DFT results

Ti2HfCN2 in Imm2, (0 1 0) surface, 6.5 Å slab by LDA -> WF 3.41 eV
PbBrI in R3m by rev-vdW-DF2 -> lattice parameter a 4.499 Å, unit cell dimension c 20.08 Å, mass per unit volume 5.858 g/cm³, average nearest-neighbor distance 3.129 Å, mean interlayer spacing ⟨d⟩ 6.694 Å
VWMo2Si8 (vanadium tungsten molybdenum silicide) in I-4m2, neutral silicon monovacancy (next to 3 Mo, 5 Si and 2 W), 24-atom host supercell by PW91 -> electronic density of states near the Fermi level (within about 0.4 eV) 0.439 states/eV per atom
BiRuO3 in R3c by MACE-MPA-0 (machine-learned potential) (remark: without LO-TO splitting) -> ω_max(Γ) 466 cm-1
InGa3Se2S2 in P3m1, I substituting for S (next to 3 In), 1 in 8 by LDA (remark: doubtful) -> calculated largest spacing between adjacent energy levels near the Fermi level 0.652 eV
β-tin nitride in P6_3/m, (0001) surface, 5.2 Å slab by r2SCAN -> electron affinity χ 5.64 eV
PtCuAl in Ima2, (010) surface, 13.1 Å film by PBE -> surface energy 1.09 J m⁻²
TiMo2 in P21/m, (010) surface, 8.8 Å film by PBEsol -> average nearest-neighbor distance 2.600 Å, distance between the top and bottom atomic planes of the slab 6.588 Å, minimum nearest-neighbour distance 2.564 Å
h-TiAl2, (0 1 0) surface, 12.2 Å slab by revPBE -> electronic density of states near the Fermi level (within about 0.2 eV) 0.471 states/eV per atom
HgInGaTe4 (mercury indium gallium telluride) in I-4 by r2SCAN -> hole effective mass mh* harmonically averaged over directions 0.217 m_0, Voigt–Reuss–Hill shear modulus 15.54 GPa, isotropic Young's modulus in the Voigt–Reuss–Hill (VRH) scheme 39.61 GPa, energy relative to the composition-weighted average of HgIn2Te4 and HgGa2Te4 in their I-42m forms -2.542 meV per atom, polycrystalline Poisson's ratio ν (Hill average) 0.275, polycrystalline longitudinal elastic wave velocity vl 2.835 km s⁻¹
α-iron, (0 0 1) surface, 5.6 Å slab by optB88-vdW -> WF 4.32 eV; vs observed: work function = 4.68 eV (bcc, single crystal, (001) face)
wurtzite CdS in P63mc by PBE0@PBE -> calculated electronic band gap 2.71 eV; vs observed: band gap = 2.4 eV (bulk)
GeSi2N4 in Pm, tin replacing silicon (site 4 of 4), 1 in every 8 substituted by r2SCAN -> calculated largest spacing between adjacent energy levels near the Fermi level 3.420 eV, calculated E_gap (HOMO-LUMO) 3.420 eV
ordered CdTe0.5Se0.5 in P-4m2 by revPBE+D3(BJ) -> cell volume per atom 31.2 Å3/atom
ordered Al0.75In0.25N in Pm-3m, yttrium replacing indium, 1 in every 4 substituted by HSE06@PBE -> calculated largest spacing between adjacent energy levels near the Fermi level 3.018 eV, calculated E_gap (HOMO-LUMO) 3.018 eV
LiB2C4 in Cmmm, neutral lithium monovacancy, 28-atom host supercell by PBE -> electronic density of states near the Fermi level (within about 0.4 eV) 0.223 states/eV per atom